r²SCAN predicts that monoclinic Cu5Pt6Sc [P2/m] has a reflectance at 450 nm of 54 %, a reflectance at 550 nm of 57 %, a reflectance at 633 nm of 62 % and a reflectance at 650 nm of 63 %.

r²SCAN predicts that the 155Gd Mössbauer spectrum of hexagonal Pb3Gd5 [P63/mcm] has a mean isomer shift δ with respect to a source in SmPd3 of 0.44 mm/s.

r²SCAN predicts that FeCo2Ni [I-4m2] has a spectral width of the hyperbolic regime of 0.00 eV and a mean ε2 over 800–2500 nm (interband only, no Drude term) of 27.

r²SCAN predicts that Li6Au5Zn [C2/m] has a spectral width of the hyperbolic regime of 0.00 eV and a mean ε2 over 800–2500 nm (interband only, no Drude term) of 35.

r²SCAN+U predicts that triclinic CrPb2SrF8 [P-1] has an average chromium spin moment with its induced spin polarisation included of 4 μ_B.

r²SCAN+rVV10 predicts that RaNpS3 [Pnma] has a computed band gap of 0.76 eV.

r²SCAN+rVV10 gives BaPdAs [P63/mmc] an imaginary dielectric function ε2 (interband only) at 0.5 eV of 1.1, an imaginary dielectric function ε2 (interband only) at 0.75 eV of 12, an imaginary dielectric function ε2 (interband only) at 1 eV of 20, an imaginary dielectric function ε2 (interband only) at 1.25 eV of 8.1, an imaginary dielectric function ε2 (interband only) at 1.5 eV of 4.6 and an imaginary dielectric function ε2 (interband only) at 2 eV of 9.2.

r²SCAN predicts that monoclinic Sc4SbTe2Se [P2/m] has a cell volume per atom of 24.2 A^3/atom.

r²SCAN+U gives Rb2NpF8 [I4/mmm] an energy above the convex hull of 0.0 meV per atom and a density of 3.85 g/cm³.

r²SCAN predicts that Sr2CaBiO6 [P21/c] has a DOS at EF of 0.48 per eV per atom.

r²SCAN gives La2MnIr4Ge3 [P-4m2] a La 5d projected DOS at the Fermi level (states/eV per La atom) of 0.74, a La 4f projected DOS at the Fermi level (states/eV per La atom) of 0.086, a Mn 3d projected DOS at the Fermi level (states/eV per Mn atom) of 0.37, an Ir 5d projected DOS at the Fermi level (states/eV per Ir atom) of 0.42, a Ge 4s projected DOS at the Fermi level (states/eV per Ge atom) of 0.043 and a Ge 4p projected DOS at the Fermi level (states/eV per Ge atom) of 0.43.

r²SCAN+rVV10 gives cubic Rb2SeCl6 [Fm-3m] a rubidium electric field gradient (Vzz) of 0.00 ×10²¹ V/m², a selenium electric field gradient (Vzz) of 0.00 ×10²¹ V/m², a chlorine electric field gradient (Vzz) of 21.0 ×10²¹ V/m², a ηQ(Cl) of 0.00, an unsigned quadrupole coupling constant (QCC) of Cl of 41.5 MHz and a position of the highest-frequency peak in the chlorine NQR spectrum of 20.8 MHz.

r²SCAN predicts that orthorhombic TiCa5N4F2 [Amm2] has a VB1–VB2 splitting of 0.00 eV.

r²SCAN gives orthorhombic ZnPdRhSr2 [Imm2] a computed band gap of 0.00 eV.

r²SCAN gives orthorhombic InZnNbTi [Pmmm] an E_f of -0.19 eV atom⁻¹.

r²SCAN+rVV10 gives orthorhombic InY2Se [Cmcm] a σ_abs/V for a small spherical nanoparticle in water at λ = 400–700 nm of 25 μm²/μm³ and a σ_abs/V for a small spherical nanoparticle in water at λ = 700–1350 nm of 9.9 μm²/μm³.